{"formula": "the reaction Hf(N(CH3)2)3(NH3)* → Hf(N(CH3)2)3(NH2)* + H* on Hf/N-terminated HfN(100)", "xc": "RPBE//rev-vdW-DF2", "remark": "this method puts whole depositions too far uphill", "reaction energy (each species adsorbed separately) [eV]": -2.11}
{"formula": "surface reaction BF* + H* → HF* + B* on the Ir(100) surface", "xc": "optB88-vdW//rev-vdW-DF2", "remark": "not checked against measurements", "reaction energy (each species adsorbed separately) [eV]": 1.70}
{"formula": "surface reaction H2* + F* → HF* + H* on the Pt(111) surface", "xc": "RPBE//rev-vdW-DF2", "remark": "not checked against measurements", "reaction energy (each species adsorbed separately) [eV]": -1.39}
{"formula": "HCN(a) → CH(a) + N(a) on RuAl(110)-Al/Ru", "xc": "r²SCAN+rVV10//rev-vdW-DF2", "remark": "not checked against measurements; the slab's lower magnetic state isn't used", "reaction energy (each species adsorbed separately) [eV]": -0.48}
{"formula": "otherwise clean Ge(001)-2×1", "case": "reaction SiHCl2* → SiHCl* + Cl* (decomposition of an adsorbed fragment; the group's Cl moves to a surface Ge atom that is three or more bonds from its site, and its Si atom bonds to a surface Ge atom that is two bonds from its site) at the two atoms of one dimer (Ge-SiHCl2 and Ge-H), 2.56 nm² cell", "xc": "rev-vdW-DF2//r²SCAN+rVV10", "remark": "not checked against measurements; a state with two lone dangling bonds may have a lower, spin-polarized form; the reference surface relaxed to a lower form", "reaction energy [eV]": 0.77}
{"formula": "the reaction Hf(CH3)* → Hf(CH2)* + H* on Si-terminated HfSi(210) (axes b < c < a)", "xc": "rev-vdW-DF2", "remark": "this method puts whole depositions too far uphill", "reaction energy (each species adsorbed separately) [eV]": 0.52}
{"formula": "(0001) LaF3", "case": "ligand transfer F* + SiHCl(CH3)2 → H* + SiFCl(CH3)2, which hands H to a top La atom (originally bonded to 9 F), A = 1.33 nm² per surface cell", "xc": "r²SCAN+rVV10", "remark": "not checked against measurements; a ligand lies under the surface in that form", "reaction energy (from the separated reactants to the separated products, in the surface's lowest form found) [eV]": 0.83}
{"formula": "O3* → O2* + O* on Rh(111) precovered with 9.9 O/nm²", "case": "lateral cell area: 1.01 nm²", "xc": "r²SCAN+rVV10//rev-vdW-DF2", "remark": "not checked against measurements; the layer rearranges into a higher form than its reference, and a lower one may exist; it may split as it lands; the search may have missed a lower arrangement of the layer; the slab's lower magnetic state isn't used", "reaction energy (each species adsorbed separately) [eV]": -1.81}